Simulation summary

At the rev-vdW-DF2 level, the band of the C-C stretch of CH bonded to two C and Hf (the lower in wavenumber of 2 such; one mode per cell) at the reacting site before the step O-H* + O-Hf(C5H5)(NMe2)2* → (O)2Hf(C5H5)(NMe2)* + HNMe2 (earlier: HfCp(NMe2)3 binds at O-H and loses NMe2 as HNMe2) on amorphous SiO2 with 4.1 OH per nm² (1.5 nm² cell) (remark: one small patch, and a learned potential made the glass) shows a ⟨d⟩ of the stretching bonds of 1.421 Å.

According to DFT-r2SCAN, a Zn atom (bonded to 4 O; to 5 O without the defect; 2.36 Å from the defect) at an O vacancy with one H 3.5 Å away (charge -1; as H on metal; the missing O was bonded to 1 In and 3 Zn; the metals nearest to the vacant site are In at 1.6 Å, In at 1.8 Å, Zn at 2.0 Å, Zn at 3.6 Å and In at 3.9 Å) in amorphous InGaZnO4 (cooled at 270 K/ps) (remark: not checked against measurements; a learned potential made the glass; metals trap two of the electrons, and in HSE06 such forms are almost never as stable as charge +1; includes a lasting rearrangement of the glass; without the cell's charged background, about 0.2 eV higher per unit of positive charge; with the core hole its sign may differ) has a Zn 1s binding energy shift in the initial-state approximation, relative to the Zn mean in the pristine film of 0.29 eV and an initial-state zinc 1s core-electron binding energy minus that of the same atom without the defect of 0.67 eV.

At the rev-vdW-DF2 level, the reaction CF3C(O)2CHC(CF3)O* → CF3C(O)2CC(CF3)O* + H* on Ir(100) (remark: this method missed its lab check) shows a forward barrier Ea,fwd, referenced to the adsorbed reactant of 0.61 eV.

At the rev-vdW-DF2 level, RuCp2/Nb(110) (clean surface) (molecular adsorbate, areal density 0.81 nm⁻²) (remark: the same calculation in r2SCAN+rVV10 missed its lab check; partly dissociated, with a bond stretched by over 18%) shows an energy of adsorption, negative when adsorption is favorable of -2.91 eV.

According to harmonic transition-state theory on rev-vdW-DF2, the reaction Ti(CH3)Cp2* → TiCp2* + CH3* on Si-terminated TiSi(210) (axes b < c < a) (remark: this method missed its lab check on barriers; the surface itself rearranges; only an estimate, as no saddle converged) has a lg(k_fwd/s⁻¹) at 200 °C of 5.4, a lg(k_fwd/s⁻¹) at 300 °C of 6.7, a lg(k_fwd/s⁻¹) at 400 °C of 7.6 and a base-10 logarithm of the per-site reverse rate constant in s⁻¹ at 300 °C and unit coverages of 6.7.

At the DFT-HSE06 level, vanadium (V, which isn't a vacancy) on Si's site next to a vacancy of Si in 4H-SiC (P63mc) (4H polytype, charge -1, spin 1, on the hexagonal site of Si and the quasi-cubic site of Si, about Cs symmetry, nucleus: Si with 4 C at 1.83 to 1.91 Å, 3.68 Å from the atom with the most spin, mean of 2 alike) (remark: the isotropic part lacks core polarization) shows a ²⁹Si HFC Axx (principal value of smallest magnitude) of 11.8 MHz, a ²⁹Si hyperfine parameter A2 (principal values ordered by magnitude) of 13.2 MHz and a largest-magnitude principal value of the ²⁹Si hyperfine tensor of 13.8 MHz.

According to DFT-r2SCAN, a vanadium-on-Al substitution in ordered In0.25Al0.75P (P-43m, No. 215) (ordered alloy) has a minimum V–P interatomic distance in charge state +1 of 2.35 Å, an off-centre displacement of the V atom at charge +1 of 0.01 Å, a minimum V–P interatomic distance in charge state 0 of 2.40 Å, an off-centre displacement of the V atom at charge 0 of 0.01 Å, a minimum V–P interatomic distance in charge state -1 of 2.43 Å and an off-centre displacement of the V atom at charge -1 of 0.03 Å.

According to DFT-HSE06, a vacancy on the O sublattice neighboring a Sr-on-Hf substitution in ferroelectric orthorhombic HfO2 (charge +1, spin 1/2, on the O site with 3 Hf at a mean 2.10 Å, about C1 symmetry, nucleus: Hf with 7 O at 2.07 to 2.23 Å, 2.07 Å from the atom with the most spin) (remark: this charge is never the stable one; the electron may be partly the host's own) has a spin-up minus spin-down electron count in the atom's Voronoi cell of -0.006 electrons and a d-projected spin magnetization within the atom's PAW sphere of -0.006 electrons.

According to harmonic transition-state theory on r²SCAN+rVV10//rev-vdW-DF2, the surface step AlH(CH3)2Cl* + RuCl3* → Al(CH3)2Cl* + RuHCl3* on the Al/Ru-terminated (110) face of RuAl (remark: the same calculation in rev-vdW-DF2 missed its lab check on barriers; an earlier saddle may be higher; the slab's lower magnetic state isn't used) has a lg(kf/s⁻¹) at 200 °C, site-normalised, unit coverages of 12.9, a lg(kf/s⁻¹) at 300 °C, site-normalised, unit coverages of 12.6, a lg(kf/s⁻¹) at 400 °C, site-normalised, unit coverages of 12.4 and a base-10 logarithm of the per-site reverse rate constant in s⁻¹ at 300 °C and unit coverages of 7.8.

According to r²SCAN molecular dynamics, the recoil ejection of P from the surface of bare InP(110) surface (kick 50° from the outward normal at a random open azimuth to the P atom with 3 P-In bonds to the surface, 0.01 Å below the highest atom, 1.47 nm² cell at 0 K) (remark: not checked against measurements) has an estimated outward translational energy of the desorbed P atom after a recoil of 6.967 eV of 0.04 eV, an estimated outward translational energy of the desorbed P atom after a recoil of 7.362 eV of 0.39 eV and an estimated outward translational energy of the desorbed P atom after a recoil of 12.27 eV of 3.77 eV.

At the LAK on r²SCAN geometries level, a Ga atom (bonded to 4 O; 3.96 Å from the defect) at an O vacancy (charge 0; the missing O was bonded to 1 In and 2 Ga; nearest metals In at 1.5 Å, Ga at 1.8 Å, Ga at 2.5 Å, Ga at 3.0 Å and Ga at 3.6 Å) in amorphous In-Ga mixed oxide with a molar In-to-Ga ratio of 1:1 (remark: such values missed their lab check; a learned potential made the glass) shows a ⁷¹Ga quadrupolar coupling constant C_Q of -9.4 MHz.

At the r²SCAN+rVV10 level, the band of the C-H stretch of CH3 bonded to C (the lower in wavenumber of 2 such; 2 modes per cell) at the reacting site after the step SiH3(NiPr2) → SiH3* + NiPr2* on bare Mo(110) (1.1 nm² cell) (remark: not checked against measurements; the product may have lower forms) shows an IR intensity per cell from the dynamic dipole normal to the surface of 5.8 km/mol.

According to DLPNO-CCSD(T)/CBS//B3LYP-D4 plus ωB97M-V/SMD solvation, the conversion of H2O2 and Sn(OH)3(NHSnF3) to SnF3(OOH) and Sn(OH)3(NH2) in an aqueous medium (1 mol dm⁻³ in pure water, undissociated forms, no explicit solvent) (remark: checked against only a few measurements) has a ΔG at 25 °C of 31.2 kJ/mol.

According to PBEsol on HSE06 geometries, Li on Zr's site in monoclinic ZrO2 (P21/c) (charge -2, spin 1/2, about C1 symmetry, nucleus: Zr with 7 O at 2.03 to 2.25 Å, 2.17 Å from the atom with the most spin) (remark: this charge is never the stable one; the isotropic part is numerically unsure by about 3 MHz; the isotropic part lacks core polarization) has an isotropic component of the ⁹¹Zr hyperfine tensor of 9.53 MHz.

At the r²SCAN-D4//ωB97X-D3(BJ) level, the gas-phase dissociative ionization e⁻ + SiH(NMe2) → SiH + NMe2⁺ (rearranged) + 2 e⁻ (remark: not checked against measurements) shows a thermodynamic energy threshold E_thr at 0 K of 9.85 eV.

At the DFT-r2SCAN level, a Ga atom (bonded to 5 O; 3.83 Å from the defect) at an O vacancy (charge +2; the missing O was bonded to 2 In, 1 Ga and 1 Zn; nearest metals Ga at 2.1 Å, In at 2.3 Å, Zn at 2.6 Å, In at 3.1 Å and Zn at 3.3 Å) in amorphous In-Ga-Zn oxide (In:Ga:Zn = 1:2:1) (remark: not checked against measurements; a learned potential made the glass; without the cell's charged background, about 0.2 eV higher per unit of positive charge; with the core hole its sign may differ) shows a Ga 1s binding energy shift in the initial-state approximation, relative to the Ga mean in the pristine film of -0.24 eV and an initial-state gallium 1s core-electron binding energy minus that of the same atom without the defect of -0.18 eV.